formula  symmetry  functional  result
Ti₂NbMoC₄  R3̄m  PET-OMAD-S (machine-learned potential)  shear modulus (Hill average) 157.4 GPa; Young's modulus (Hill average) 394.8 GPa; elastic constant C11 472.8 GPa; elastic constant C12 144.1 GPa; elastic constant C13 183.2 GPa; elastic constant C33 439.5 GPa
ScCr₃W₂  Cm  PET-OMat-S (machine-learned potential)  shear modulus (Hill average) 64.12 GPa; Young's modulus (Hill average) 172.7 GPa; highest zone-centre vibration of the computed cell 318.2 cm⁻¹; energy of mixing from ScCr5 and ScW5 in the C2/m structure 48.71 meV/atom; Poisson's ratio (Hill average) 0.347; longitudinal speed of sound in a polycrystal 5.017 km/s
CuAg₃Cd₂I₈  C2  PET-OMat-S (machine-learned potential)  shear modulus (Hill average) 5.64 GPa; Young's modulus (Hill average) 14.55 GPa; highest zone-centre vibration of the computed cell 136.5 cm⁻¹; energy of mixing from Ag2CdI4 and Cu2CdI4 in the I-42m structure 2.199 meV/atom; Poisson's ratio (Hill average) 0.291; longitudinal speed of sound in a polycrystal 1.959 km/s
KNaLiLaI₆  R3  MACE-MPA-0 (machine-learned potential)  shear modulus (Hill average) 4.91 GPa; Young's modulus (Hill average) 13.03 GPa; elastic constant C11 20.52 GPa; elastic constant C12 10.13 GPa; elastic constant C13 8.51 GPa; elastic constant C33 18.41 GPa
AuCu4  Immm  PET-OMat-S (machine-learned potential)  shear modulus (Hill average) 38.39 GPa; Young's modulus (Hill average) 105.6 GPa; Poisson's ratio (Hill average) 0.375; longitudinal speed of sound in a polycrystal 4.097 km/s; transverse speed of sound in a polycrystal 1.833 km/s; elastic Debye temperature 261.1 K
SiS₂  P4₂/nmc  MACE-MPA-0+D3(BJ) (machine-learned potential)  shear modulus (Hill average) 18.37 GPa; Young's modulus (Hill average) 46.53 GPa; elastic constant C11 139.5 GPa; elastic constant C12 7.87 GPa; elastic constant C13 9.02 GPa; elastic constant C33 32.05 GPa
In3AlAs2Sb2  P3m1  PBEsol  shear modulus (Hill average) 22.21 GPa; Young's modulus (Hill average) 58.07 GPa; elastic constant C11 79.94 GPa; elastic constant C12 38.18 GPa; elastic constant C13 28.50 GPa; elastic constant C33 102.0 GPa
Ti₆PdSb  Pm3̄  PET-OMat-S (machine-learned potential)  shear modulus (Hill average) 54.79 GPa; Young's modulus (Hill average) 143.2 GPa; elastic constant C11 214.2 GPa; elastic constant C12 78.42 GPa; elastic constant C44 47.44 GPa; Poisson's ratio (Hill average) 0.307
Sr2Ir2CuSi3  Amm2  PET-OMat-S (machine-learned potential)  shear modulus (Hill average) 60.37 GPa; Young's modulus (Hill average) 150.6 GPa; Poisson's ratio (Hill average) 0.247; longitudinal speed of sound in a polycrystal 4.851 km/s; transverse speed of sound in a polycrystal 2.812 km/s; elastic Debye temperature 346.8 K
Li2AlGaTe2Se2  P1  PET-OMat-S (machine-learned potential)  shear modulus (Hill average) 15.26 GPa; Young's modulus (Hill average) 39.27 GPa; highest zone-centre vibration of the computed cell 346.2 cm⁻¹; energy of mixing from Li2AlGaTe4 and Li2AlGaSe4 in the Pc structure 12.81 meV/atom; Poisson's ratio (Hill average) 0.287; longitudinal speed of sound in a polycrystal 3.567 km/s
MgSc₂Mn  P4/mmm  MACE-MPA-0 (machine-learned potential)  shear modulus (Hill average) 25.40 GPa; Young's modulus (Hill average) 62.21 GPa; elastic constant C11 72.37 GPa; elastic constant C12 10.16 GPa; elastic constant C13 32.38 GPa; elastic constant C33 44.91 GPa
La2NiAu2  C2/m  PET-OMat-S (machine-learned potential)  shear modulus (Hill average) 18.69 GPa; Young's modulus (Hill average) 51.31 GPa; Poisson's ratio (Hill average) 0.373; longitudinal speed of sound in a polycrystal 3.051 km/s; transverse speed of sound in a polycrystal 1.374 km/s; elastic Debye temperature 158.8 K
Pt₇Ga₂Sn  I4/mmm  PET-MAD-S 1.6 (machine-learned potential)  shear modulus (Hill average) 56.72 GPa; Young's modulus (Hill average) 154.0 GPa; elastic constant C11 242.0 GPa; elastic constant C12 145.6 GPa; elastic constant C13 152.8 GPa; elastic constant C33 235.2 GPa
Ba₄Mg₄Ag₄Al₃Ga  R3m  PET-OMAD-S (machine-learned potential)  shear modulus (Hill average) 14.64 GPa; Young's modulus (Hill average) 38.21 GPa; elastic constant C11 76.19 GPa; elastic constant C12 27.59 GPa; elastic constant C13 13.64 GPa; elastic constant C33 45.95 GPa
La₂CoIn  Cmcm  PET-OMat-S (machine-learned potential)  shear modulus (Hill average) 15.90 GPa; Young's modulus (Hill average) 42.26 GPa; Poisson's ratio (Hill average) 0.329; longitudinal speed of sound in a polycrystal 3.026 km/s; transverse speed of sound in a polycrystal 1.528 km/s; elastic Debye temperature 168.9 K
Pt₂PdNi₆  P4₂/mnm  EAM (force field)  shear modulus (Hill average) 62.50 GPa; Young's modulus (Hill average) 169.6 GPa; elastic constant C11 304.1 GPa; elastic constant C12 114.4 GPa; elastic constant C13 173.4 GPa; elastic constant C33 249.1 GPa
Sc4CoSb  C2/c  PET-OMat-S+D3(BJ) (machine-learned potential)  shear modulus (Hill average) 27.53 GPa; Young's modulus (Hill average) 72.83 GPa; Poisson's ratio (Hill average) 0.323; longitudinal speed of sound in a polycrystal 4.677 km/s; transverse speed of sound in a polycrystal 2.392 km/s; elastic Debye temperature 290.4 K
Ag3Al5  Cm  PET-OMat-S (machine-learned potential)  shear modulus (Hill average) 35.98 GPa; Young's modulus (Hill average) 94.30 GPa; Poisson's ratio (Hill average) 0.311; longitudinal speed of sound in a polycrystal 4.816 km/s; transverse speed of sound in a polycrystal 2.524 km/s; elastic Debye temperature 327.8 K
Mn₂SSe₂  R3̄m  rVV10  shear modulus (Hill average) 21.12 GPa; Young's modulus (Hill average) 53.21 GPa; elastic constant C11 90.20 GPa; elastic constant C12 22.47 GPa; elastic constant C13 19.89 GPa; elastic constant C33 45.45 GPa
CsRb3Se12  P1  PET-OMat-S (machine-learned potential)  shear modulus (Hill average) 3.93 GPa; Young's modulus (Hill average) 10.09 GPa; highest zone-centre vibration of the computed cell 251.9 cm⁻¹; energy of mixing from CsSe3 and RbSe3 in the P-1 structure 2.264 meV/atom; Poisson's ratio (Hill average) 0.284; longitudinal speed of sound in a polycrystal 1.850 km/s
YSc₈  I4/mmm  PET-OMat-S (machine-learned potential)  shear modulus (Hill average) 20.30 GPa; Young's modulus (Hill average) 53.23 GPa; elastic constant C11 81.31 GPa; elastic constant C12 19.68 GPa; elastic constant C13 40.12 GPa; elastic constant C33 60.46 GPa
HfZrIr₂W₂  Imm2  MACE-MPA-0 (machine-learned potential)  shear modulus (Hill average) 98.22 GPa; Young's modulus (Hill average) 260.9 GPa; highest zone-centre vibration of the computed cell 195.3 cm⁻¹; Poisson's ratio (Hill average) 0.328; longitudinal speed of sound in a polycrystal 4.875 km/s; transverse speed of sound in a polycrystal 2.466 km/s
Ti₅Cu  Cmmm  EAM (force field)  shear modulus (Hill average) 35.21 GPa; Young's modulus (Hill average) 94.76 GPa; Poisson's ratio (Hill average) 0.346; longitudinal speed of sound in a polycrystal 5.481 km/s; transverse speed of sound in a polycrystal 2.662 km/s; elastic Debye temperature 347.2 K
HfSnS4  Pmc21  rVV10  shear modulus (Hill average) 19.39 GPa; Young's modulus (Hill average) 49.50 GPa; Poisson's ratio (Hill average) 0.277